Computed values

| Formula | System | Method | Remark | Isotropic hyperfine constant a(²⁵Mg) [MHz] | Axial component b of the ²⁵Mg hyperfine tensor (A∥ = A_iso + 2b) [MHz] |
|---|---|---|---|---|---|
| magnesium oxide | O self-interstitial, charge -1, spin 1/2, about D3d symmetry, nucleus: Mg with 6 O at 1.85 to 2.25 Å, 1.85 Å from the atom with the most spin, mean of 6 alike | r2SCAN on HSE06 geometries | this charge is never the stable one; the isotropic part lacks core polarization | 3.03 | -0.20 |